crystal & case & method & remark & mean P nearest-neighbour bond length [Å] & displacement of the P atom from its ideal lattice site [Å] & average bond length of the replaced host atom before doping [Å] \\
\hline
F-43m GaAs host with phosphorus incorporated at 3.12% of the arsenic lattice positions (6.9×10²⁰ cm⁻³) & periodic dopant array, charge state q = 0, cell fixed to the undoped r2SCAN lattice, local symmetry -43m & r2SCAN meta-GGA & not checked against measurements & 2.391 & 0.00 & 2.454 \\